1. carbon (C) (R-3m, no. 166): HSE12s calculated electronic band gap 0.00 eV [expt.: C (diamond, Fd-3m): band gap 5.5 eV (300 K)]